Computed values

We ran HSE06 on r2SCAN geometries on a Ga atom (bonded to 4 O; 2.75 Å from the defect) at interstitial H (charge -1; as a hydroxyl; nearest metals Ga at 2.4 Å, In at 2.6 Å, Ga at 2.7 Å, Zn at 2.8 Å and In at 3.3 Å) in amorphous InGaZnO4 (remark: such values missed their lab check; a learned potential made the glass; it may ionize in a larger cell; metals trap two of the electrons, and in HSE06 such forms are almost never as stable as charge +1) and found that its C_Q (e²qQ/h) of ⁷¹Ga is -17.1 MHz.